* HfIn5Pt4 [C2/m]: MACE-MPA-0 (machine-learned potential) E_form -0.58 eV/atom
* CsPbBr3 [R-3c]: GGA-PBEsol E_form -1.42 eV/atom